First-principles data

Within DFT-r2SCAN, YHfN2(10-14) surface (space group R-3m) (slab: large) is found to have an E_ads of OH (r2SCAN) of -1.92 eV. Ac2Cu3(010) surface (space group Cmcm) was studied in DFT-r2SCAN, where its E_ads of OH (r2SCAN) equals -1.98 eV, its adsorption energy E_ads of Cl at the r2SCAN level equals -2.79 eV and its ΔE(Cl*) − ΔE(OH*) computed with r2SCAN equals -0.815 eV. Within DFT-r2SCAN, Pt2Se3(0001) surface (space group R-3m) is found to have an E_ads of OH (r2SCAN) of 1.85 eV, an E_ads of OOH (r2SCAN) of 5.16 eV and an E_ads(OH) − E_ads(OOH) (r2SCAN) of -3.311 eV. Within DFT-r2SCAN, SrPd2Ag3(0001) surface (space group P6/mmm) is found to have an E_ads of OH (r2SCAN) of -0.70 eV, an E_ads of OOH (r2SCAN) of 2.68 eV and an E_ads(OH) − E_ads(OOH) (r2SCAN) of -3.38 eV. Within DFT-r2SCAN, Pd2Au3(001) surface (space group Cmcm) is found to have an E_ads of OH (r2SCAN) of 0.79 eV, an E_ads of OOH (r2SCAN) of 3.94 eV and an E_ads(OH) − E_ads(OOH) (r2SCAN) of -3.155 eV. Cu3PdO6(001) surface (space group P2/m) was studied in DFT-r2SCAN, where its E_ads of OH (r2SCAN) equals 0.99 eV, its E_ads of OOH (r2SCAN) equals 4.27 eV and its E_ads(OH) − E_ads(OOH) (r2SCAN) equals -3.276 eV. Zr2Ni2Pb(010) surface (space group Cmmm) was studied in DFT-r2SCAN, where its E_ads of OH (r2SCAN) equals -1.85 eV, its adsorption energy E_ads of Cl at the r2SCAN level equals -2.36 eV and its ΔE(Cl*) − ΔE(OH*) computed with r2SCAN equals -0.51 eV. Within DFT-r2SCAN, Y2Pd5Au5 (space group C2/m) is found to have an E_ads of OH (r2SCAN) of -0.96 eV, an E_ads of OOH (r2SCAN) of 2.31 eV and an E_ads(OH) − E_ads(OOH) (r2SCAN) of -3.27 eV. TaIrSi (space group Pnma) was studied in DFT-r2SCAN (remark: −1.39 eV on another face), where its E_ads of OH (r2SCAN) equals -1.597 eV. Within DFT-r2SCAN, the (0001) surface of NaMg3Al8 (space group P3m1) is found to have an E_ads of OH (r2SCAN) of -1.55 eV, an adsorption energy E_ads of Cl at the r2SCAN level of -1.91 eV and a ΔE(Cl*) − ΔE(OH*) computed with r2SCAN of -0.359 eV. Within DFT-r2SCAN, the (110) surface of HfTiN2 (space group P4/mmm) (slab: large) is found to have an E_ads of OH (r2SCAN) of -2.008 eV. Within DFT-r2SCAN, SrSc2Pt3 (space group Pnma) (slab: large) (remark: −1.88 eV on another face) is found to have an E_ads of OH (r2SCAN) of -2.50 eV. The (210) surface of HfGe (space group Pnma) (slab: large) was studied in DFT-r2SCAN, where its E_ads of OH (r2SCAN) equals -1.34 eV. Within DFT-r2SCAN, MgTi4Co5(001) surface (space group P4/mmm) is found to have an E_ads of OH (r2SCAN) of -1.33 eV, an adsorption energy E_ads of Cl at the r2SCAN level of -2.00 eV and a ΔE(Cl*) − ΔE(OH*) computed with r2SCAN of -0.669 eV. Rb4OsO4(20-1) surface (space group C2/m) was studied in DFT-r2SCAN, where its E_ads of OH (r2SCAN) equals -0.62 eV, its E_ads of OOH (r2SCAN) equals 2.33 eV and its E_ads(OH) − E_ads(OOH) (r2SCAN) equals -2.947 eV. HfZrN2(10-14) surface (space group R-3m) (slab: large) was studied in DFT-r2SCAN, where its E_ads of OH (r2SCAN) equals -1.83 eV.